{"formula": "zinc blende GeSi", "sg": "F-43m", "case": "Zn-on-Si substitution, ordered model, q = -2", "xc": "DFT-PBEsol", "distance from Zn to Ge (the 4 nearest Ge) [Å]": 2.37, "stretching force constant between Zn and Ge (the 4 nearest Ge) [eV/Å²]": 6.5}